Simulation summary

Mn₃Pt (P4̄m2) by r2SCAN meta-GGA -> total magnetic moment per atom 0.0 Bohr magnetons per atom
Fe5Ni3 (Cmmm) by DFT (PBEsol) -> total magnetic moment per atom 1.7 Bohr magnetons per atom; vs expt.: Fe0.625Ni0.375 (alloy): saturation moment per atom = 1.914 μB (2 K, mean moment, mainly fcc)
UAgSb₂ (P4/nmm) by DFT (PBEsol) -> total magnetic moment per atom 0.6 Bohr magnetons per atom
iron sesquisulfide (Fe₂S₃) (R3̄) by DFT (PBEsol) -> total magnetic moment per atom 0.4 Bohr magnetons per atom
Fe₃PtNi₁₂ (P4/mmm) by DFT (PBEsol) -> total magnetic moment per atom 1.0 Bohr magnetons per atom
RuFe2ZnC (P4/mmm), +2.4% uniaxial strain along [001] by DFT (PBEsol) -> total magnetic moment per atom 0.8 Bohr magnetons per atom
VPtS₄ (P2/m) by rev-vdW-DF2 -> total magnetic moment per atom 0.2 Bohr magnetons per atom
VHf₂SeS₅ (Cm), under an applied pressure of 2 GPa by r2SCAN-L -> total magnetic moment per atom 0.1 Bohr magnetons per atom
Fe₃Pt₂Pd (P4/mmm), magnetic ordering: 120° spiral by r2SCAN meta-GGA -> total magnetic moment per atom 0.0 Bohr magnetons per atom
CrIBr2 (C2), spins alternating (001) planes by DFT-LDA -> total magnetic moment per atom 0.0 Bohr magnetons per atom
SrCa₂CuSi₂O₈ (P3̄m1) by DFT (PBEsol) -> total magnetic moment per atom 0.1 Bohr magnetons per atom
Hf₃VO₈ (Pm) by HSE06 hybrid DFT -> total magnetic moment per atom 0.1 Bohr magnetons per atom